Q: What does HSE give for Ti8Al7Ge [Immm] (close pair) (remark: doubtful: it includes the strain energy of another functional's geometry)?
A: The interaction energy of the pair (negative for attraction) is 0.055 eV.

Q: What does r2SCAN+SOC give for Ta4CdRh11 [Ama2] (far pair) (remark: doubtful: it includes the strain energy of another functional's geometry)?
A: The interaction energy of the pair (negative for attraction) is 0.038 eV.

Q: What does PET-OMat-S (machine-learned potential) give for monoclinic Cu1 Ga2 Mg2 Pt11 [Cm] (dopants far apart)?
A: The interaction energy of the pair (negative for attraction) is -0.165 eV.

Task: estimate the GGA-PBEsol result for monoclinic Ac4 Mg2 N1 Ni2 O11 [Pm] (dopants far apart) (remark: doubtful: the reference from which the result counts may be unsound).
Answer: interaction energy of the pair (negative for attraction) -0.084 eV

Q: What does HSE give for rhombohedral Au5 Pt1 Sb6 Sn6 [R3] (two solute atoms near each other) (remark: doubtful: it includes the strain energy of another functional's geometry)?
A: The interaction energy of the pair (negative for attraction) is 0.076 eV.

Q: What does r²SCAN give for triclinic As1 Mo1 Nb5 P7 Ta2 [P1] (dopants far apart)?
A: The interaction energy of the pair (negative for attraction) is -0.021 eV.

Q: What does r²SCAN give for triclinic Cd2 Li1 Pb5 Te8 [P1] (dopants far apart) (remark: doubtful)?
A: The interaction energy of the pair (negative for attraction) is 0.023 eV.

Q: What does SevenNet-0 (machine-learned potential) give for monoclinic Au16 In9 Pd2 [Cm] (dopants far apart)?
A: The interaction energy of the pair (negative for attraction) is -0.017 eV.